DFT results

Calculations on amorphous Si80Al20 oxynitride with 71% N with r2SCAN with HSE06's shift (remark: a learned potential made the glass) yield a theoretical Tauc optical gap of 4.979 eV and a refractive index at 633 nm of 1.929.